DFT results

With GGA-PBEsol, we obtain for eta-carbide-type Zn3Zr3O a crystallographic density D_x of 7.50 g/cm³, an energy relative to the most stable decomposition products of -18 meV atom⁻¹ and an electronic density of states at the Fermi level N(E_F) of 0.74 per eV per atom.
Calculations on rhombohedral Al3CuSc2 in R-3m, rhombohedral with GGA-PBEsol yield a crystallographic density D_x of 3.86 g/cm³, an energy relative to the most stable decomposition products of -4 meV atom⁻¹ and an electronic density of states at the Fermi level N(E_F) of 0.76 per eV per atom.
Calculations on monoclinic Sn2AgAs3 in Cc, monoclinic with r2SCAN+rVV10 yield a spectral width of the hyperbolic region of 0.00 eV, a chroma √(a*² + b*²) of 5, a CIELAB L* of 67, an a* (+ red, − green) of 2, a b* of -4 and an α_sol (flat surface) of 58 %.
With r2SCAN+rVV10, we obtain for orthorhombic ThBa2S4 in Pbam, orthorhombic a cell volume per atom of 30.4 Å³/atom.
With r2SCAN+U, we obtain for GeV3O9 in P4/ncc a bulk modulus of 19 GPa.
With HSE, we obtain for stannite GaZn2CuSe4 in I-42m, tetragonal a computed smallest valence-to-conduction band separation at the same k-point of 1.86 eV.
With DD-RSH-CAM with spin-orbit coupling, we obtain for CuBeGaSe3 in Cc a computed electronic band gap of 2.32 eV.
With r²SCAN, we obtain for kappa-gallium oxide in Pna21, orthorhombic a total (electronic + ionic) dielectric constant of 17.1. In the lab, Ga2O3 (C2/m) shows a static permittivity of 10 (approximate).
With strained cells' stresses (r2SCAN+U+rVV10), we obtain for ilmenite-type SnTiO3 a longitudinal elastic modulus (AMSET input) of 84 GPa.
Calculations on tetragonal Bi2Sr5O2 in P4/mmm, tetragonal with Boltzmann equation in r2SCAN yield a relative coherence contribution to the lattice thermal conductivity at 300 K (BTE, r2SCAN) of 7.69 %, a r2SCAN Boltzmann-transport lattice thermal conductivity anisotropy (highest/lowest direction) at 300 K of 1.18, a lowest directional κ_L at 300 K (r2SCAN) of 1.93 W/(m·K), a r2SCAN BTE mode-averaged phonon linewidth normalized by frequency at 300 K of 4.80 % and an average lattice thermal conductivity at 300 K from the Boltzmann transport equation with r2SCAN of 2.16 W/(m·K).
With r2SCAN with independent particles and HSE06's gap, at long wavelengths, we obtain for triclinic Zr3Y4O12 in P-1, triclinic (gap: HSE06, wavelength: 589, thickness: 500) a n(0) (IPA) of 1.98 and an IPA birefringence Δn(0) in the static limit of 0.044.
With ensemble Monte Carlo (on r2SCAN's valleys corrected by HSE06), we obtain for orthorhombic Hg2MgSe2S in Cmc21, orthorhombic an electron velocity roll-off from the peak field E_p to 2E_p of 30 %, an electron peak velocity v_peak of 1.79 10⁷ cm/s, a field required for 90% of maximum electron velocity of 25 kV/cm, a Monte Carlo electron mobility along the field of 700 cm² V⁻¹ s⁻¹, an electron peak-velocity field of 33 kV/cm and an average carrier energy for electrons under a 100 kV/cm applied field of 1.115 eV.
Calculations on trigonal Sn2Sb2Te5 in P-3m1, trigonal with strained cells' levels (r2SCAN, without spin-orbit coupling) yield a deformation potential Ξ of the conduction band of 3.5 eV.
Calculations on MgZnO2 in P3m1 with fully quasi-harmonic phonons in HSE06 (with r2SCAN's k-mesh correction) yield an average linear thermal expansion coefficient at 300 K (HSE06, full QHA) of 4.9 ×10⁻⁶ K⁻¹.
With r²SCAN, we obtain for cubic Fe3Zr in Pm-3m, cubic a computed electronic band gap of 0.00 eV.
With DD-r2SCANH, we obtain for orthorhombic CuSmBaS3 in Cmcm, orthorhombic (remark: 4f levels left out) a DD-r²SCANH direct–fundamental gap difference E_g,dir − E_g of 0.23 eV.
Calculations on monoclinic Bi5O2S5 in C2/m, monoclinic with r²SCAN yield a cell volume per atom of 23.0 Å³/atom.
With HSE, we obtain for monoclinic CuBaSiTe3 in Pc, monoclinic a computed smallest valence-to-conduction band separation at the same k-point of 2.50 eV, a crystallographic density D_x of 5.24 g/cm³ and an energy relative to the most stable decomposition products of -12 meV atom⁻¹. As measured, CuBaSiTe3 (monoclinic) has a density of 5.444 g/cm³ (from X-ray cell).
With r²SCAN, we obtain for rhombohedral In3Te2 in R-3m, rhombohedral a cell volume per atom of 37.3 Å³/atom.
With r²SCAN, we obtain for Sc2CdN in Cmcm a percentage of the positive CTE contribution offset by negative-Grüneisen modes at 300 K (r2SCAN) of 0.00 % and a r2SCAN full-QHA average linear CTE at 300 K of 11.7 ×10⁻⁶ K⁻¹.
With Boltzmann equation in the hybrid HSE06, with Fe's mass set to 88.9, we obtain for orthorhombic iron dititanate (FeTi2O5) in Cmcm, orthorhombic (temperature: 300, mass of: Fe, mass: 88.9) a mean relative phonon linewidth at 300 K (BTE, HSE06, one element's mass changed) of 3.52 %, a coherence fraction κ_C/κ_L at 300 K (HSE06 phonon BTE, one element's mass changed) of 9.95 %, a four-phonon scattering fraction for heat-carrying phonons at 300 K (BTE, HSE06, one element's mass changed) of 8.3 % and a phonon mean free path at 50% cumulative lattice thermal conductivity at 300 K (BTE, HSE06, one element's mass changed) of 49.2 nm.
Calculations on cubic Pd7Te in Fm-3m, cubic with r²SCAN yield a bulk modulus of 168 GPa.
With r²SCAN, we obtain for rhombohedral CrMn3Se6(11-23) surface in R-3, rhombohedral an electron work function of 5.38 eV.
Calculations on monoclinic ReW3Ta6 in P21/m, monoclinic with r²SCAN yield a crystallographic density D_x of 17.94 g/cm³, an energy relative to the most stable decomposition products of 23 meV atom⁻¹, a cohesive energy per atom of 8.08 eV atom⁻¹ and an electronic density of states at the Fermi level N(E_F) of 0.74 per eV per atom.
With r2SCANh, we obtain for HfSnO4 in Cmmm a net magnetization of 0.00 μB per atom.
Calculations on trigonal VNbGeC(10-11) surface in P-3m1, trigonal with r²SCAN yield an E_surf of 2.01 J/m².
Calculations on orthorhombic Sn3FeMn2 in Cmmm, orthorhombic with r²SCAN yield a crystallographic density D_x of 7.45 g/cm³, an energy relative to the most stable decomposition products of 21 meV atom⁻¹, a cohesive energy per atom of 3.48 eV atom⁻¹ and an electronic density of states at the Fermi level N(E_F) of 0.38 per eV per atom.
With r²SCAN, we obtain for triclinic Hf3CeO8 in P-1, triclinic a bulk modulus of 130 GPa.
With r²SCAN, we obtain for the (11-22) surface of V3C in P6322 an E_surf of 3.02 J/m².
With HSE, we obtain for orthorhombic BaBe2B2O6 in Fddd, orthorhombic a computed smallest valence-to-conduction band separation at the same k-point of 7.51 eV.
With HSE, we obtain for tetragonal Tb2SbN in P4/nmm, tetragonal (remark: 4f levels left out) a computed electronic band gap of 0.00 eV.
Calculations on monoclinic Mo2LaO6 in P21, monoclinic with r2SCAN+U yield a min. optical phonon freq. (Γ point) of 69 1/cm.